DFT results

| Compound | Case | Functional | Remark | Result |
|---|---|---|---|---|
| amorphous In-Ga-Zn oxide (In:Ga:Zn = 1:1:4) | Zn atom (bonded to 4 O at 1.90 to 2.10 Å) (the higher in coupling of 2 such), defect-free, quenched sample 2 | HSE06 on r2SCAN geometries | such values missed their lab check; a learned potential made the glass | ⁶⁷Zn quadrupole coupling constant (C_Q) 30.4 MHz |
| amorphous In-Zn-O with In:Zn = 1:5 | Zn atom (neighbours O at 1.94, 1.94 and 1.95 Å; H at 1.64 Å; nearest metal Zn at 2.97 Å; 1.64 Å from the defect) at interstitial H (charge -1; as H on metal; nearest metals Zn at 1.6 Å, Zn at 1.7 Å, Zn at 2.4 Å, Zn at 2.6 Å and Zn at 3.1 Å) | DFT (r2SCAN) | such values missed their lab check; a learned potential made the glass; usually not the lowest form at this charge | ⁶⁷Zn quadrupole coupling constant (C_Q) -7.9 MHz; asymmetry parameter η of the electric field gradient tensor 0.35 |
| non-crystalline InGaZnO₄ formed by cooling at 3 kelvin per picosecond | Zn atom (neighbours O at 1.92, 1.93 and 2.12 Å; H at 1.63 Å; nearest metal Ga at 3.03 Å; 1.63 Å from the defect) at interstitial H (charge -1; as H on metal; nearest metals Zn at 1.6 Å, In at 1.8 Å, In at 3.4 Å, In at 3.4 Å and Zn at 3.4 Å) | LAK on r2SCAN geometries | such values missed their lab check; a learned potential made the glass; usually not the lowest form at this charge; includes a lasting rearrangement of the glass | ⁶⁷Zn quadrupole coupling constant (C_Q) 24.3 MHz; asymmetry parameter η of the electric field gradient tensor 0.83 |
| amorphous In-Zn oxide (In:Zn = 2:1) | Zn atom (bonded to 4 O; to 5 O without the defect; 3.92 Å from the defect) at interstitial H (charge -1; as a hydroxyl; nearest metals In at 2.5 Å, In at 2.8 Å, In at 2.8 Å, In at 3.1 Å and In at 3.4 Å) | HSE06 on r2SCAN geometries | such values missed their lab check; a learned potential made the glass; metals trap two of the electrons, and in HSE06 such forms are almost never as stable as charge +1; includes a lasting rearrangement of the glass | ⁶⁷Zn quadrupole coupling constant (C_Q) 26.5 MHz |
| amorphous Ga-Zn oxide (Ga:Zn = 1:1) | Zn atom (bonded to 4 O; to 5 O without the defect; 3.95 Å from the defect) at interstitial H (charge -1; as a hydroxyl; nearest metals Ga at 2.4 Å, Zn at 2.4 Å, Zn at 2.7 Å, Zn at 3.1 Å and Zn at 3.2 Å) | HSE06 on r2SCAN geometries | such values missed their lab check; a learned potential made the glass; metals trap two of the electrons, and in HSE06 such forms are almost never as stable as charge +1; includes a lasting rearrangement of the glass; the sign means little, as η is near 1 | ⁶⁷Zn quadrupole coupling constant (C_Q) 22.1 MHz |
| a-InGaZnO (In:Ga:Zn = 4:1:1) | Zn atom (bonded to 4 O; 2.51 Å from the defect) at interstitial H (charge +1; as a hydroxyl; nearest metals Zn at 2.5 Å, In at 2.6 Å, Ga at 2.6 Å, In at 2.7 Å and In at 3.0 Å) | LAK on r2SCAN geometries | such values missed their lab check; a learned potential made the glass | ⁶⁷Zn quadrupole coupling constant (C_Q) 21.3 MHz |
| amorphous In-Ga-Zn oxide (In:Ga:Zn = 3:1:2) | Zn atom (bonded to 5 O; 3.73 Å from the defect) at an O vacancy (charge 0; the missing O was bonded to 2 In, 1 Ga and 1 Zn; nearest metals In at 1.5 Å, In at 1.7 Å, Ga at 2.3 Å, Zn at 2.9 Å and Ga at 3.4 Å) | DFT (r2SCAN) | such values missed their lab check; a learned potential made the glass; includes a lasting rearrangement of the glass | ⁶⁷Zn quadrupole coupling constant (C_Q) 14.6 MHz; asymmetry parameter η of the electric field gradient tensor 0.10 |
| amorphous In-Zn-O with In:Zn = 1:3 | Zn atom (bonded to 4 O; 3.19 Å from the defect) at interstitial H (charge +1; as a hydroxyl; nearest metals Zn at 2.3 Å, In at 2.7 Å, Zn at 2.7 Å, Zn at 2.8 Å and In at 2.8 Å) | DFT (r2SCAN) | such values missed their lab check; a learned potential made the glass | ⁶⁷Zn quadrupole coupling constant (C_Q) 35.2 MHz; asymmetry parameter η of the electric field gradient tensor 0.58 |